Computed values

We ran HISS on Hf-site Ru (RuHf) in monoclinic HfO2 (μ_tot(q = +2) = 2 μB, μ_tot(q = +1) = 3 μB) (remark: a lower electronic state was found; such values missed their lab check) and found that its vertical photoluminescence energy for electron capture at charge +2 is 4.38 eV.